Calculated properties

Ga-doped tetragonal (P42/nmc) Hf0.5Zr0.5O2 with Ga on 12.5% of cation sites and compensating vacancies on 3.12% of O sites, stress-free, one quasi-random Hf14Zr14Ga4O62 cell | r²SCAN+rVV10 (remark: the tetragonal cell is distorted, and is tetragonal only on average) | mean Born effective charge of Ga: 3.32 e | mean Born effective charge of Hf: 5.19 e | mean Born effective charge of Zr: 5.28 e | mean Born effective charge of O: -2.58 e
wz-GaN:Zn,Zr with 16.7% Zn and 16.7% Zr as percentages of all cation sites, (0001) film at -2% biaxial strain, one quasi-random Ga32Zn8Zr8N48 cell | r²SCAN+rVV10 | mean Born effective charge of Ga (perpendicular to c): 2.70 e | mean Born effective charge of Ga (along c): 2.82 e | mean Born effective charge of Zn (perpendicular to c): 1.86 e | mean Born effective charge of Zn (along c): 2.03 e | mean Born effective charge of Zr (perpendicular to c): 3.98 e | mean Born effective charge of Zr (along c): 4.25 e